Computed values

crystal & space group & case & functional & result \\
\hline
Ti2PtNiSi2 & R3m & - & PET-OMat-S+D3(BJ) (machine-learned potential) & lowest optical phonon at the zone centre (negative if imaginary) 124.7 cm⁻¹ \\
C12H12N2Te2 & P-1 & +2.4% uniaxial strain along [001], other dimensions held & r²SCAN+D3(BJ) & electron effective mass 1.22 electron masses \\
C18H12Br4 & P-1 & -1.2% biaxial strain in the (001) plane & HSE06+D3 & volume 13 Å³ per atom \\
HfZrTi2C2N2 & C2/m & - & HSE06 & formation energy -1.4 eV per atom \\